First-principles data

Calculations on Al(NH₃)₂Br₃ (space group C2/m) with r2SCAN+rVV10 yield an average volume per atom of 14 Å³ per atom.
With DFT-r2SCAN, we obtain for Rb₂Np₃O₈(TeO₃)₂ (space group P1̄) an electron density-of-states effective mass of 12 mₑ, a CB effective density of states at 300 K of 1.1e+21 per cm³, a gap to the next-higher conduction band in the same spin channel of 0.01 eV, a valence-band density-of-states effective mass of 22 mₑ, an effective valence band density of states (300 K) of 2.6e+21 per cm³ and a separation of the two highest valence bands in the VBM spin channel of 0.08 eV.
With DFT-r2SCAN, we obtain for Ba₂EuB₆O₁₂ (space group R3̄) a Eu magnetic moment of 6.75 Bohr magnetons.
With r2SCAN+U, we obtain for CsBaMoF₆ (space group Imma) a formation enthalpy of -3.3 eV/atom.
With DFT-r2SCAN, we obtain for BaAg₆Ge₂ (space group P4/mmm) an interband contribution to ε2 at 3 eV of 7.1 and an interband contribution to ε2 at 5 eV of 4.8.
With r2SCAN + spin-orbit coupling, we obtain for C₄H₁₀INO (space group P2₁/c) a spin-splitting energy ΔE (VB) of 0.00 meV, a spin-splitting parameter α of the valence band of 0.00 eV Å, an energy separation of the spin-split conduction bands of 0.00 meV and a conduction-band spin-splitting coefficient α of 0.00 eV Å.
With DFT-r2SCAN, we obtain for Ir₂NbGa (space group I4/mmm) a volume-specific absorption cross-section σ_abs/V of a small sphere in H₂O (400–700 nm) of 7.3 μm²/μm³ and a volume-specific absorption cross-section σ_abs/V of a small sphere in H₂O (700–1350 nm) of 3.1 μm²/μm³.
With r2SCAN+rVV10, we obtain for Rb2Ag2PdCl6 (space group C2/m) an average atomic basin volume of rubidium from Bader analysis of 27.9 Å3, an average atomic basin volume of silver from Bader analysis of 19.7 Å3, an average atomic basin volume of palladium from Bader analysis of 20.2 Å3 and an average atomic basin volume of chlorine from Bader analysis of 28.9 Å3.